Computed values

## Sr2MoAgO6 in C2/m
r2SCAN results
enthalpy of formation: -2.3 eV/atom

## orthorhombic Nb2TaTi3GeSi2 in Imm2
PET-OMAD-S (machine-learned potential) results
V/N: 16 Å^3/atom

## chalcopyrite AgAlS2 in I-42d, +2% biaxial strain in the (100) plane
AM05 results
E_strain: 3.460 meV atom⁻¹
mean in-plane normal stress in the tension-positive convention: 1.358 GPa

## rhombohedral Cu3Co3C2 in R32
PET-OMat-S (machine-learned potential) results
shear modulus (VRH average): 61.72 GPa
VRH-averaged elastic modulus E: 165.8 GPa
C11: 257.6 GPa
C12: 138.0 GPa
C13: 136.7 GPa
C33: 247.1 GPa